First-principles data

orthorhombic LaMoFe11 (space group Imm2) was studied in r²SCAN, where its La 5d electron count per atom (filled states) equals 2.7, its normalized first moment of the occupied La 5d projected density of states about EF equals -2.40 eV, its La 4f electron count per atom (filled states) equals 0.2, its normalized first moment of the occupied La 4f projected density of states about EF equals -1.52 eV, its Mo 4d electron count per atom (filled states) equals 5.4 and its normalized first moment of the occupied Mo 4d projected density of states about EF equals -2.75 eV.
Mg5Pt6Ge (space group Cmmm) was studied in r²SCAN, where its Pt–Ge nearest-neighbor distance equals 2.69 angstrom and its Mg–Pt nearest-neighbor distance equals 2.70 angstrom.
orthorhombic CoAl3 (space group Pnma) was studied in r²SCAN, where its formation energy from the elements equals -0.35 eV/atom. As measured, CoAl3 (phase not stated) has a formation enthalpy of -36.4 kcal/mol (298 K).
Within r2SCAN+U shifted to the HSE06 gap, melilite-type Ba2MnSi2O7 is found to have a static refractive index n(0) of 1.69, a high-frequency dielectric constant ε∞ of 2.87, a refractive index at a wavelength of 589 nm of 1.71, a long-wavelength birefringence of 0.001, an optical anisotropy Δn (589 nm) of 0.001 and a Vd of 56.
cubic AlZr4S8 (space group F-43m) was studied in r²SCAN, where its formation energy from the elements equals -1.69 eV/atom.
Within r2SCAN shifted to the HSE06 gap + SOC, trigonal Ba2Cd2O2TeSe (space group P3m1) is found to have a no(589 nm) of 2.51 and a RI at 589 nm (along c) of 2.30.
Within r²SCAN, NaNdSiS4 (space group P21/m) is found to have an electron density-of-states effective mass of 1.6 m_e, an effective density of states in the conduction band at 300 K of 5e+19 cm^-3, a gap to the next-higher conduction band of 0.61 eV, a mh* of 1.0 m_e, a density-of-states mass md* for holes of 1.5 m_e and a NV (300 K) of 4.4e+19 cm^-3.
Within r²SCAN, monoclinic GeOSe (space group Cc) is found to have a valence-band hole effective mass at an angle of 5° to the reciprocal axis c* of 0.85 m_e, a b-axis hole mass mh,b of 1.1 m_e and an effective hole mass along a direction 5° from the a axis of 2.2 m_e.
Within r²SCAN, monoclinic Ni4ZnGa (space group C2/m) is found to have a mean Bader basin volume V_Bader of Ni of 11.4 Å3, a mean Bader basin volume V_Bader of Zn of 10.9 Å3 and a mean Bader basin volume V_Bader of Ga of 11.3 Å3.
trigonal CsKHgF6 (space group P3m1) was studied in r²SCAN, where its size of the K NMR quadrupolar coupling CQ equals 0.774 MHz and its K NQR frequency ν_NQR (highest line) equals 0.387 MHz.
Within HSE, Cu3O2Cl2 (space group P-1) is found to have a calculated band gap Eg of 2.65 eV.
NiHfBr6 (space group P-31c) was studied in r2SCAN+U+rVV10, where its distance to the convex hull equals 0.0 meV per atom, its density equals 5.24 g/cc and its heat of formation with spin-orbit effects included equals -1.227 eV/atom.
Sc3Zn2In3 (space group P-62m) was studied in r²SCAN, where its G-modulus equals 43.5 GPa, its Young's modulus equals 109 GPa, its Poisson ratio (ν) equals 0.26, its density equals 6.17 g/cc, its B equals 75.1 GPa and its elastic anisotropy index Aᵁ equals 1.7.
Within r2SCAN+U, monoclinic KMn3AlO8 (space group Cm) is found to have a distance to the convex hull of 0.0 meV per atom and a density of 4.42 g/cc.
trigonal CdRhIO6 (space group P-31c) was studied in r²SCAN, where its VB1–VB2 splitting equals 0.00 eV.
orthorhombic BaLa3Mn4O12 (space group Pmm2) was studied in r2SCAN+U, where its net magnetic moment μ equals 0.75 μ_B/atom.
tetragonal SrNi4Ga8 (space group I4/mmm) was studied in r²SCAN, where its Ni 3d electron count per atom (filled states) equals 8.9, its normalized first moment of the occupied Ni 3d projected density of states about EF equals -2.08 eV, its Ga 4s electron count per atom (filled states) equals 1.1, its normalized first moment of the occupied Ga 4s projected density of states about EF equals -6.88 eV, its Ga 4p electron count per atom (filled states) equals 2.3 and its normalized first moment of the occupied Ga 4p projected density of states about EF equals -4.13 eV.
Within r²SCAN, orthorhombic YPtIn4 (space group Cmcm) is found to have a reflectance at a wavelength of 450 nm of 61 %, a reflectance at a wavelength of 550 nm of 63 %, a reflectance at a wavelength of 633 nm of 62 % and a reflectance at a wavelength of 650 nm of 62 %.
Within r²SCAN, rhombohedral Fe4Co3 (space group R3m) is found to have a mean Bader basin volume V_Bader of Fe of 11.1 Å3 and a mean Bader basin volume V_Bader of Co of 11.7 Å3.
Within r²SCAN, tetragonal Rh5InAl4 (space group P4/mmm) is found to have a compression modulus of 201 GPa.
tetragonal SrAl2 (space group P4/nmm) was studied in r²SCAN, where its interband contribution to ε2 at 3 eV equals 14 and its interband contribution to ε2 at 5 eV equals 4.1.
Within r²SCAN, Heusler ScNi2Sn (space group Fm-3m) is found to have a single-crystal elastic constant C11 of 192 GPa, a single-crystal elastic constant C12 of 117 GPa and a single-crystal elastic constant C44 of 79.6 GPa.
Within r2SCAN+rVV10, 119Sn Mössbauer spectroscopy of monoclinic Ba2SnBiP (space group P21/m) is found to have a chemical isomer shift of tin relative to SnO2 or CaSnO3 of 2.27 mm/s, a Mössbauer quadrupole splitting of tin of 1.17 mm/s, an electric field gradient Vzz at Sn of -13.5 ×10²¹ V/m² and a (Vxx − Vyy)/Vzz at the Sn site of 0.54.
Cs2Sn2Se5 (space group C2/c) was studied in r2SCAN+rVV10, where its Bader partial charge averaged over Cs sites equals 0.79 e, its Bader partial charge averaged over Sn sites equals 1.28 e and its Bader partial charge averaged over Se sites equals -0.83 e.